Calculated properties

Ru (space group P6_3/mmc, no. 194), S_i, lowest-energy site, S coordinated by 6 Ru | r2SCAN meta-GGA | lowest of the three local vibrational mode energies of S (host atoms fixed): 53 meV | second-lowest of the three local vibrational mode energies of S (host atoms fixed): 62 meV | energy of the highest of the three local vibrational modes of S in a frozen host lattice: 62 meV
WC (space group P-6m2, no. 187), S bound to the W vacancy, S at a site neighboring 2 C | r2SCAN meta-GGA | lowest of the three local vibrational mode energies of S (host atoms fixed): 27 meV | second-lowest of the three local vibrational mode energies of S (host atoms fixed): 32 meV | energy of the highest of the three local vibrational modes of S in a frozen host lattice: 51 meV